Computed values

r2SCAN+SOC gives tetragonal Ru₄ScZr₅ (P4/mmm, No. 123) a density of states within about 0.4 eV of the Fermi level of 0.710 states/eV per atom. rVV10 gives a 2D slab of rhombohedral Bi₂InTe₄ (R-3m, No. 166) (layer count 1) a formation energy of -0.2 eV/atom.